| crystal | system | method | remark | result |
|---|---|---|---|---|
| perovskite SrTiO3 with 4 Ba for Sr and 4 Hf for Ti in 8 formula units | one quasi-random cell, stress-free, space group Cc, pseudocubic axes a ≤ b ≤ c, single domain at 0 K and fixed strain | DFT (PBEsol) | the same calculation in r2SCAN+rVV10 missed its lab check; omits the quantum motion that keeps real SrTiO3 non-polar | mean static dielectric constant ε_0 56.4; static dielectric tensor component ε_aa 64.0; static permittivity ε_b 52.5; static dielectric constant along c 52.5 |
| (111)-oriented SrTiO₃/BaZrO₃ perovskite superlattice | 2 and 2 cation planes alternating, σ = 0, space group P1, pseudocubic a ≤ b ≤ c, monodomain, T = 0 K, strain held fixed | DFT (PBEsol) | the same calculation in r2SCAN+rVV10 missed its lab check; functionals disagree on how polar it is; the cell is polar, so this may be a frozen ferroelectric's response; omits the quantum motion that keeps real SrTiO3 non-polar | mean static dielectric constant ε_0 296; out-of-plane static dielectric constant 119; static dielectric tensor component ε_aa 252; static permittivity ε_b 323; static dielectric constant along c 312 |